HfSe₂, freestanding sheet, bilayer, parallel stacking, Se over Se by PBE+D3(BJ) -> lattice constant a 3.728 Å, mean distance to the nearest neighbour 2.673 Å, height between the outermost atoms 9.874 Å, spacing of the two layers' centres 6.701 Å
SnC in P6₃mc, no. 186 by DFT-PBE -> lattice constant a 3.594 Å, lattice constant c 11.75 Å, density 6.604 g/cm³, mean distance to the nearest neighbour 2.201 Å, mean distance from Sn to its 4 nearest neighbours 2.202 Å